| Formula | Symmetry | Theory | Formation enthalpy [eV atom⁻¹] |
|---|---|---|---|
| In4As2PSb | I-4 | r²SCAN | -0.33 |
| Al2ZnZr | P4/mmm | LDA | -0.51 |
| GaPtTa | F-43m | vdW-DF3-opt1 | -0.57 |
| ordered Ba0.25Sr0.75CuSb | C2/m | HSE | -0.86 |
| Sr2Al3 | Fdd2 | GGA-PBEsol | -0.20 |
| KClF6 | R-3 | r²SCAN+D4 | -1.30 |
| ordered Sr0.2Ca0.8S | C2/m | MACE-MPA-0 (machine-learned potential) | -2.15 |
| InMg2N | R-3m | r²SCAN | -0.57 |
| NaInCl4 | I-4 | GGA-PBEsol | -1.34 |
| LiMgPdSn-type AlCoFeTi | - | r²SCAN | -0.49 |
| Sr2P2O2S3 | C2/m | GGA-PBEsol | -1.56 |
| GeHf3C3Sn | Amm2 | GGA-PBEsol | 0.29 |